Calculated properties

KNaZnS₂ in C2/c | r²SCAN+rVV10 | formation energy per atom: -1.20 eV per atom
YPt₃Zn₂ in P6₃/mmc | r²SCAN | formation energy per atom: -0.90 eV per atom
NbNi₆Ge in P-6m2 | r²SCAN | formation energy per atom: -0.17 eV per atom
Mg₆Ir₂Zn in P4₂/mnm | r²SCAN | formation energy per atom: -0.27 eV per atom
Rb2CdCl3F in Immm | r²SCAN+rVV10 | formation energy per atom: -2.17 eV per atom
ordered SrIn₀.₅Ga₃.₅ in P-4m2 | r²SCAN | formation energy per atom: -0.46 eV per atom
MgAu12Zn6 in R-3 | r²SCAN | formation energy per atom: -0.22 eV per atom
C₁₂H₁₇NOZn in P-1 | r²SCAN+rVV10 | formation energy per atom: -0.12 eV per atom
Sr₃MnAs₃ in Pnma | r²SCAN+rVV10 | formation energy per atom: -1.16 eV per atom
TiP2O7 in P21/c | r²SCAN | formation energy per atom: -2.69 eV per atom
Zr7Ta in Fm-3m | r²SCAN | formation energy per atom: 0.14 eV per atom
W₇Mo₅ in C2/m | r²SCAN | formation energy per atom: 0.00 eV per atom
La₂CuSi₃ in Imm2 | r²SCAN | formation energy per atom: -0.76 eV per atom
Li₃MnSb₄O₁₂ in P1 | r²SCAN+U | formation energy per atom: -1.83 eV per atom
NiAu₂GaO₆ in C2/c | r²SCAN+U | formation energy per atom: -0.81 eV per atom
LaIr₂GeSi in I4mm | r²SCAN | formation energy per atom: -1.00 eV per atom
Ba₂MgGa₂ in C2/m | r²SCAN | formation energy per atom: -0.38 eV per atom
Ti₄RhAu in P4/mmm | r²SCAN | formation energy per atom: -0.51 eV per atom
Ba2CdSbP in P21/m | r²SCAN+rVV10 | formation energy per atom: -1.06 eV per atom
NiAgZn6 in P4/mmm | r²SCAN | formation energy per atom: -0.08 eV per atom
Ba₂GaGeP in P2₁/m | r²SCAN+rVV10 | formation energy per atom: -0.87 eV per atom
CoRuZnSn in F-43m | r²SCAN | formation energy per atom: 0.00 eV per atom
CrPd₂Pt₉ in P4/mmm | r²SCAN | formation energy per atom: -0.14 eV per atom
C₁₈H₂₂CuN₄O₈ in P-1 | r²SCAN+rVV10 | formation energy per atom: -0.39 eV per atom
Y₄Pd₂Ga₅ in P2/m | r²SCAN | formation energy per atom: -0.71 eV per atom
FeIrPt6 in I4/mmm | r²SCAN | formation energy per atom: -0.15 eV per atom
TiRuRhZn in P4mm | r²SCAN | formation energy per atom: -0.64 eV per atom
HfNbSb in Pnma | r²SCAN | formation energy per atom: -0.49 eV per atom
V4N3 in I4/mmm | r²SCAN | formation energy per atom: -1.15 eV per atom
RbRh₃S₅ in C2/m | r²SCAN | formation energy per atom: -0.75 eV per atom
Na3YSc2Te6 in C2/m | r²SCAN+rVV10 | formation energy per atom: -1.46 eV per atom
Li₄Hg₃Bi in I4/mmm | r²SCAN | formation energy per atom: -0.40 eV per atom